Calculated properties

| compound | space group | case | expt. | theory | remark | result |
|---|---|---|---|---|---|---|
| grain boundary diffusion of Al along the Σ3(112)[1-10] symmetric tilt boundary of fcc Rh | - | - | - | r2SCAN | this method missed its lab check | sum of migration energy along [1-10] and any defect formation energy 2.45 eV; sum of migration energy along [11-1] and any defect formation energy 2.55 eV; activation energy in the easiest direction minus the bulk value -1.02 eV; activation energy of the triple product sδD_gb minus that of bulk diffusion (easiest direction) -1.11 eV |
| rhombohedral BaTiO3 | R3m, No. 160 | Fe at an interstitial site (Fe_i) | - | HSE06 | a lower state may be missing; this method missed its lab check on levels | emission linewidth at 300 K for hole capture by the +2 charge state 0.73 eV |
| GaP (F-43m) with Zn on 6.25% of the Ga sites (1.5×10²¹ cm⁻³) | - | periodic array of neutral dopants, at the undoped r2SCAN lattice, no spin-orbit coupling | - | LAK on r2SCAN geometries | not checked against measurements | energy difference between the valence band edge and the Fermi level (Ev − EF) 0.296 eV; conduction band minimum relative to the Fermi level 2.505 eV |
| hydroxylated wz-ZnO(0001) (5.6 μ-OH nm⁻²) | - | surface Zn atom (bonded to 3 O, and to C and Zn of the adsorbate; 1.2 Å below the adsorbate-free surface's top heavy atom) beside intact adsorbed ZnEt2, coverage = 0.92/nm2 | - | PBEsol ΔSCF on r2SCAN+rVV10 geometries | its lab check passed, but had no case like this; the slab has an unscreened polarization field; the slab's own field lowers the top's lines by roughly 0.2 eV against the substrate's; at best metastable, as a reacted form is lower; a bond of the surface opens | XPS chemical shift of Zn 2p3/2 from the substrate component 0.60 eV |
| bare Al(111) | - | O atom (in CO; bonded to C) of reacted CO2 (split into O (on Al) and CO (on Al)), coverage 0.91 per nm² | - | PBEsol ΔSCF on r2SCAN+rVV10 geometries | its lab check passed, but had no case like this; other products may be lower | O 1s binding energy (referenced to the Fermi level, calibrated to one measured line) 532.65 eV |
| amorphous HfO2 with 6.7 OH per nm² | - | C atom (in a molecule with no bond to the surface; bonded to 2 C; one of 2 alike) of intact adsorbed 3-hexyne, coverage 0.84 per nm² | - | r2SCAN+rVV10 | one small patch, and a learned potential made the glass | length of the shortest carbon–carbon bond 1.21 angstrom; max. C-C bond distance 1.45 angstrom; height h above the top non-H atom of the adsorbate-free slab -0.8 angstrom |
| C | Fd-3m, No. 227 | Pt at a substitutional site (Pt_C), charge -2, spin 1, about C3v symmetry, nucleus: C with 4 C at 1.51 to 1.55 Å, 4.01 Å from the atom with the most spin, mean of 3 alike | - | r2SCAN on HSE06 geometries | the ground state is unsure; in a test radical the isotropic part was over 25% off the all-electron value | ¹³C Fermi contact term a 10.8 MHz; dipolar part of the ¹³C hyperfine interaction, (A∥ − A_iso)/2 0.89 MHz |
| GaN | P63mc, No. 186 | Mn substituting for Ga at an undissociated basal screw dislocation, Burgers vector 1/3⟨11-20⟩, line along ⟨11-20⟩, core structure: shuffle set, in the middle of a six-membered ring, one defect per 12.7 Å of line | - | HSE06 on r2SCAN geometries | not checked against measurements | charge transition level ε(0/-1) in the bulk, relative to the VBM 1.62 eV |
| In2O3 in the amorphous state | - | O atom (bonded to 4 In at 2.14 to 2.21 Å), quenched sample no. 7, free of defects | - | HSE06 on r2SCAN geometries | such values missed their lab check; a learned potential made the glass | ¹⁷O NMR quadrupolar coupling parameter C_Q 1.58 MHz |
| H-covered AlN(0001)-2×2 with N adatoms | - | reaction B(C2H5)3(g) + H* → B(C2H5)2* + C2H6(g) (exchange with a surface group; the molecule's C atom bonds to the surface group's H atom, and the rest of the molecule stays on the surface) at a surface N adatom, simulation box cross-sectional area: 1.00 nm2 | - | HSE06-D3(BJ)//r2SCAN+rVV10 | its k-points omit Γ, so the gap may be too wide | calculated E_LUMO − E_HOMO of the thin slab before the step (surface states counted) 5.10 eV; highest occupied orbital energy E_HOMO of the unreacted slab (vacuum level at zero) -6.87 eV; lowest unoccupied eigenvalue of the slab prior to the step (E_vac = 0) -1.77 eV; calculated HOMO–LUMO gap of the thin slab after reaction (including surface states, any gaseous by-product removed) 4.54 eV; post-reaction HOMO level of the slab relative to E_vac (any gaseous by-product removed) -6.37 eV; lowest unoccupied orbital energy of the slab on the vacuum scale after the step, once any gaseous product has left -1.82 eV |
| reaction Ru(Me-amd)2(CO)2* → Ru(Me-amd)2(CO)* + CO* on Ru(0001) precovered with 5.7 CO per nm² | - | 1.59 nm² cell, Me-amd: N,N'-dimethylacetamidinate | - | harmonic transition-state theory on rev-vdW-DF2 | this method missed its lab check on clean surfaces' barriers; may be too fast, as any rise to the separated fragments isn't counted | lg(k_fwd/s⁻¹) at 200 °C 9.9; lg(k_fwd/s⁻¹) at 300 °C 10.6; lg(k_fwd/s⁻¹) at 400 °C 11.1; decadic logarithm of the reactive sticking coefficient at 300 °C in the absence of blocking by the layer 0.0 |
| CdTe | - | Sn atom occupying a Cd lattice site (Sn_Cd) | CdTe (F-43m): defect level above the valence band 0.8 eV (for Sn, deep donor, Sn2+/3+ level), defect level below the conduction band 0.85 eV (for Sn, deep donor, Cd site) | r2SCAN+rVV10 with HSE06 band edges | spin-orbit coupling matters here, and is left out | (2+/1+) charge transition level above the VBM 0.57 eV; (2+/1+) charge transition level below the CBM 1.00 eV; (1+/0) charge transition level above the VBM 0.98 eV; (1+/0) charge transition level below the CBM 0.59 eV |